Simulation summary

[DFT (r2SCAN)] LaYV2O8 in I-4m2: electron effective mass = 1.30 m_e
[r²SCAN+rVV10] CuCd3Br8 in C2/m: electron effective mass = 47.00 m_e
[DFT (r2SCAN)] Sr2AuZn4Si3 in P-4m2: first-neighbor distance r(Zn–Si) = 2.46 angstrom, first-neighbor distance r(Au–Zn) = 2.59 angstrom, first-neighbor distance r(Sr–Si) = 3.25 angstrom
[DFT (r2SCAN)] Ni7Pd5 in C2/m: calculated energy gap = 0.00 eV